DFT results

- K₂HfHF₅ (Amm2): r2SCAN computed VBM–CBM gap 5.65 eV
- zirconium ruthenium palladium silicide Zr₂Ru₃PdSi₃ (Amm2), (010) facet, 16.3 Å thin film: HSE06 computed VBM–CBM gap 0.00 eV